First-principles data

Formula & Symmetry & Case & Theory & Result \\
\hline
MgPdGa & - & (10$\bar{1}$0) slab, ~8 Å thick, indexed on the ordered crystal's axes, outermost Ga replaced by Y & HISS & mean density of states in a window of roughly ±0.2 eV centred on E$_F$ 0.396 states/eV per atom \\
sodalite-type Ca$_4$Al$_6$O$_{13}$ & - & Sn substituting for Al (Sn$_\text{Al}$), 1-in-12 replacement & HSE & theoretical largest energy gap near the Fermi level 3.839 eV; theoretical electronic gap between occupied and empty levels 0.719 eV; cell spin magnetic moment 1 μ_B; largest single-site spin moment (m$_{max}$) 0.137 μ_B \\
Be$_{12}$Pd & I4/mmm & Cd substituting for Pd (Cd$_\text{Pd}$), 1-in-4 replacement & MACE-MPA-0 (machine-learned potential) & substitutional energy 2.8 eV \\
H$_3$SBr & R3m & - & rev-vdW-DF2 & volume per atom 15 Å3/atom \\